{"compound": "an isolated pair of neutral Mg and Zn atoms", "system": "lowest electronic state found, relative to the separate atoms", "method": "scalar-relativistic PBE0", "remark": "not checked against measurements", "E_int at R = 1.8 Å [eV]": 4.237, "E_int at R = 2 Å [eV]": 2.290, "E_int at R = 2.2 Å [eV]": 1.187, "E_int at R = 2.4 Å [eV]": 0.571, "E_int at R = 2.6 Å [eV]": 0.235, "E_int at R = 2.8 Å [eV]": 0.059}
{"compound": "magnesium–yttrium neutral-atom pair in isolation", "system": "lowest electronic state found, relative to the separated-atom limit", "method": "scalar-relativistic CCSD(T)", "remark": "not checked against measurements", "E_int at R = 0.6 Å [eV]": 551.4, "E_int at R = 0.7 Å [eV]": 326.5, "E_int at R = 0.8 Å [eV]": 207.7, "E_int at R = 0.9 Å [eV]": 140.5, "E_int at R = 1 Å [eV]": 98.71, "E_int at R = 1.1 Å [eV]": 69.81}